{"formula": "Si7Ge", "sg": "P-43m", "xc": "PBEsol0", "calculated electronic band gap [eV]": 1.77}
{"formula": "simple cubic germanium(001) surface", "case": "13.5 Å thin film", "xc": "RPBE", "calculated electronic band gap [eV]": 0.00}